With r²SCAN+rVV10//rev-vdW-DF2, we obtain for Ru(CO)₂ adsorbed on O-precovered Ru(0001) with 11.8 O atoms per nm² (1.02 nm² surface supercell) (remark: the same calculation in rev-vdW-DF2 missed its lab check on clean surfaces; a ligand is bound by another atom than usual) a change in adsorbate binding energy from the clean surface (positive = weakened, negative = strengthened) of 1.42 eV.